Simulation summary

amorphous HfO2 with a surface OH density of 6.7 nm⁻², surface O atom (bonded to H and Hf, and to Mg of the adsorbate; 1.2 Å below the adsorbate-free surface's top heavy atom; one of 2 alike) beside intact adsorbed MgCp2, θ = 0.84 nm⁻² | PBEsol ΔSCF on r2SCAN+rVV10 geometries (remark: its lab check passed, but had no case like this; one small patch, and a learned potential made the glass; partly dissociated, with a bond stretched by over 18%) | core-level O 1s binding energy (from the vacuum level of the adsorbate-free surface, calibrated to one measured line) 535.51 eV | core-level O 1s binding-energy shift (relative to the substrate's own line) 1.00 eV
Ru(0001) with a terrace F coverage of 1.0 nm⁻², etch step *RuF + *F → RuF2(g) (the Ru is an adatom, and takes F from the terrace), lateral cell area of 1.01 nm² | RPBE//r2SCAN+rVV10 (remark: not checked against measurements) | reaction energy (to the adsorbed products, before desorption) 0.34 eV
Si(001)-2×1 surface without adsorbates, band of the bend of SiH bonded to two Cl and Ge (the lower in wavenumber of 2 such; one mode per cell) at the reacting site after the step SiH2Cl2(g) → SiHCl2* + H* (at the two atoms of one dimer (bare Ge and bare Ge)), lateral cell size 2.4 nm² | DFT-PBEsol (remark: not checked against measurements; the product may have lower forms; rough, from few k-points) | infrared intensity (per cell, summed over both in-plane directions) 130 km/mol
addition reaction OsO4 + H2 → OsO2(OH)2 in the gas phase | transition-state theory with Eckart tunneling on ωB97M-V//ωB97X-D3(BJ) (remark: not checked against measurements; may be far slower at low pressure) | log10 of the reaction probability per collision (100 °C, high-pressure limit) -17.0 | log10 of the reaction probability per collision (200 °C, high-pressure limit) -14.2 | log10 of the reaction probability per collision (300 °C, high-pressure limit) -12.3 | log10 of the reaction probability per collision (400 °C, high-pressure limit) -10.9
alpha-quartz silica, Ir_Si, charge +2, spin 1/2, about C2 symmetry, nucleus: Si with 4 O at 1.58 to 1.74 Å, 3.2 Å from the atom with the most spin, mean of 2 alike | DD-PBE0 on HSE06 geometries (remark: the isotropic part lacks core polarization) | isotropic ²⁹Si hyperfine coupling a -1.99 MHz | axial ²⁹Si hyperfine coupling b (A∥ = a + 2b) -0.87 MHz
wurtzite AlN with La on 16.7% of the cation sites, with the dopants confined to every second basal plane, stress-free, Al40La8N48 cell | r2SCAN+rVV10 | density 4.163 g/cm³ | effective polar phonon frequency (perpendicular to c) 517 cm-1 | effective polar phonon frequency (along c) 517 cm-1
hydrogen in-diffusion at Rh(111), θ_H = 14.2 nm⁻² (8 atoms/cell), least-bound adatom, IS: lowest on-surface minimum, FS: lowest subsurface minimum at depth ≤ 2.15 Å, rest of the adlayer still adsorbed | r2SCAN+rVV10 on rescaled rev-vdW-DF2 geometries (remark: not checked against measurements; the slab may have a lower magnetic state) | overall barrier (without zero-point energy) 0.86 eV
cubic yttrium oxide (Ia-3, #206), Cu_i | DFT-r2SCAN | Bader charge of the Cu atom (defect charge +3) 1.15 e | Bader charge of the Cu atom (defect charge +2) 0.96 e | Bader charge of the Cu atom (defect charge +1) 0.54 e